Computed values

Calculations on Mn₂FeNi in #119 with DFT (PBEsol) (remark: doubtful) yield a volume of 11 Å³/atom.
Calculations on La₆IrCo in #2 with r2SCAN meta-GGA yield a volume of 34 Å³/atom.
With DFT (PBEsol), we obtain for BaZn₂Sb₂ in #129 a volume of 26 Å³/atom.
With PET-OMat-S (machine-learned potential), we obtain for ZrRuGe in #62 a volume of 17 Å³/atom.